Simulation summary

Within HSE06 on r2SCAN+rVV10 geometries, tetragonal P42/nmc HfO2 with Y substituting 6.25% of the cation sites and charge-compensating vacancies on 1.56% of the O sites (polar-phase (001) in-plane lattice, ε∥ = +1%, this phase in its lowest-energy epitaxial orientation, single quasirandom Hf30Y2O63 supercell) (remark: the same calculation in r2SCAN+rVV10 missed its lab check; the tetragonal cell is distorted, and is tetragonal only on average) is found to have an energy relative to the polar orthorhombic Pca2_1 film of 26.8 meV per formula unit.